Calculated properties

4H-silicon carbide, vanadium on the Si site neighboring F on the C site, 4H polytype, charge +1, spin 3/2, on the hexagonal site of C and the quasi-cubic site of Si, about C1 symmetry, nucleus: Si with 4 C at 1.86 to 1.89 Å, 3.12 Å from the atom with the most spin / DD-PBE0 on HSE06 geometries (remark: this charge is never the stable one; a state with opposed spins is lower; the ground state is unsure; the isotropic part lacks core polarization) / ²⁹Si Fermi contact term -12.4 MHz / axial component b of the ²⁹Si hyperfine tensor (A∥ = a + 2b) -0.61 MHz
zinc-blende SiGe [F-43m, No. 216], interstitial Co atom, an ordered alloy, charge +1, spin 1, about Td symmetry, nucleus: Si with 4 Ge at 2.40 to 2.44 Å and 1 Co at 2.45 Å, 2.45 Å from the atom with the most spin, mean of 4 alike / r2SCAN on HSE06 geometries (remark: the isotropic part lacks core polarization) / ²⁹Si Fermi contact term -10.4 MHz / axial component b of the ²⁹Si hyperfine tensor (A∥ = a + 2b) 1.32 MHz
silicon (Si), Te–Ga complex (Te_Si–Ga_Si), charge 0, spin 1/2, about C3v symmetry, nucleus: Si with 3 Si at 2.33 to 2.34 Å and 1 Te at 2.62 Å, with the most spin, mean of 3 alike / r2SCAN on HSE06 geometries (remark: the cell is far too small for this state; sensitive to the k-mesh; the isotropic part lacks core polarization) / ²⁹Si Fermi contact term -15.1 MHz / axial component b of the ²⁹Si hyperfine tensor (A∥ = a + 2b) -8.43 MHz
Si2N2O [Cmc21], B on Si's site next to P on Si's site, charge +1, spin 1/2, about C1 symmetry, nucleus: Si with 1 O at 1.61 Å and 3 N at 1.70 to 1.82 Å, 1.82 Å from the atom with the most spin / PBEsol on HSE06 geometries (remark: not fully relaxed; the isotropic part lacks core polarization) / ²⁹Si Fermi contact term 15.3 MHz / axial component b of the ²⁹Si hyperfine tensor (A∥ = a + 2b) 0.23 MHz
β-silicon nitride, P–Mg complex (P_Si–Mg_Si), charge +1, spin 1, about C1 symmetry, nucleus: Si with 4 N at 1.72 to 1.74 Å, 1.74 Å from the atom with the most spin / PBEsol on HSE06 geometries (remark: the isotropic part lacks core polarization) / ²⁹Si Fermi contact term 10.8 MHz / axial component b of the ²⁹Si hyperfine tensor (A∥ = a + 2b) -0.12 MHz
zircon-type hafnium silicate, Sn on the Hf site, charge -1, spin 1/2, about D2d symmetry, nucleus: Si with 4 O at 1.61 to 1.63 Å, 3.02 Å from the atom with the most spin, mean of 2 alike / DD-PBE0 on HSE06 geometries (remark: this charge is never the stable one; the isotropic part lacks core polarization) / ²⁹Si Fermi contact term 3.00 MHz / axial component b of the ²⁹Si hyperfine tensor (A∥ = a + 2b) -0.77 MHz
zirconium silicate (ZrSiO4) [I41/amd, No. 141], P on the Si site, charge 0, spin 1/2, about Cs symmetry, nucleus: Si with 4 O at 1.61 to 1.63 Å, 3.67 Å from the atom with the most spin, mean of 2 alike / HSE (remark: this charge is never the stable one; the isotropic part lacks core polarization) / ²⁹Si Fermi contact term -0.07 MHz / axial component b of the ²⁹Si hyperfine tensor (A∥ = a + 2b) -0.58 MHz
alpha-quartz SiO2 [P3221], Zr on Si's site next to interstitial Li, charge 0, spin 1/2, about C2 symmetry, nucleus: Si with 4 O at 1.59 to 1.62 Å, 3.2 Å from the atom with the most spin, mean of 2 alike / r2SCAN on HSE06 geometries (remark: the isotropic part lacks core polarization) / ²⁹Si Fermi contact term -1.71 MHz / axial component b of the ²⁹Si hyperfine tensor (A∥ = a + 2b) -0.34 MHz